DFT results

r2SCAN meta-GGA run on La4Pd10In21 (space group C2/m, No. 12), (40-1) facet, top layer In, then LaIn finished: WF = 3.61 eV
r2SCAN meta-GGA run on Nb2AuSn (space group I4/mmm, No. 139), (101) facet, top layer Sn, then Nb and, on the other side, top layer Nb, then Au finished: mean surface excess energy per unit area = 1.99 J m⁻², mean tensile surface stress averaged over in-plane directions = 2.0 N/m
r2SCAN+rVV10 run on defect chalcopyrite zinc indium selenide, (001) facet, top layer half a plane of In, then 2 Se, from the bulk band edges finished: IP = 5.80 eV
HSE06 hybrid DFT run on kesterite-type CZGS, (112) facet, top layer S (out of 4 S), then Cu2ZnGe, from the bulk band edges finished: IP = 7.13 eV
r2SCAN meta-GGA run on CsCl-type RhIn (space group Pm-3m, No. 221), (111) facet, top layer In, then Rh and, on the other side, top layer Rh, then In finished: mean surface excess energy per unit area = 1.54 J m⁻², mean tensile surface stress averaged over in-plane directions = 2.3 N/m
r2SCAN with HSE06 band edges run on silver tantalate (AgTaO3) (space group R-3c, No. 167), antisite Ag on the Ta sublattice (remark: further charges may be stable) finished: unpaired electron count at charge +3 = 3, unpaired electron count at charge +2 = 4, unpaired electron count at charge -2 = 2, unpaired electron count at charge -3 = 1, unpaired electron count at charge -4 = 0.00
r2SCAN+rVV10 with HSE06 band edges run on Mg2Ga2SeS4 (space group P-3m1, No. 164), substitutional N on the Se site, in the growth limit that most favours this defect (remark: further charges may be stable) finished: formation energy in the 0 charge state with the Fermi level at the valence band maximum = 3.27 eV, formation energy in the -1 charge state with the Fermi level at the valence band maximum = 3.41 eV
r2SCAN+rVV10 run on tantalum trisulphide (TaS3) (space group P2_1/m, No. 11) finished: E_exf = 27.5 meV Å⁻², energy cost per atom of exfoliating a layer = 57 meV per atom, monolayer density of states at the Fermi level = 0.24 per eV per atom, Φ_monolayer = 4.96 eV, geometric thickness of one layer (without vdW radii) = 5.73 Å
r2SCAN meta-GGA run on GdFeO3-type YTiO3, (100) facet, top layer 2 O, then Y finished: half the trace of the surface stress tensor (tensile positive) = 1.3 N/m
r2SCAN with HSE06 band edges run on ordered Sr0.5Ca0.5CO3 (space group Pmc2_1, No. 26), interstitial Sr (remark: further charges may be stable) finished: unpaired electron count at charge +2 = 0.00, unpaired electron count at charge +1 = 1, unpaired electron count at charge 0 = 0.00
r2SCAN with HSE06 band edges run on Sr2BiV3O11 (space group P-1, No. 2), substitutional F on the O site, most favourable growth environment for this defect, position 2i, (x, y, z) = (0.08, 0.26, 0.97) finished: defect formation energy with E_F halfway between the VBM and CBM = 0.26 eV
r2SCAN meta-GGA run on Fe2NiSi (space group F-43m, No. 216), (110) facet, top layer Fe2NiSi, then Fe2NiSi finished: outward shift δz of outer Fe atoms with respect to mid-slab = 0.02 Å, outward shift δz of outer Ni atoms with respect to mid-slab = -0.10 Å, outward shift δz of outer Si atoms with respect to mid-slab = -0.02 Å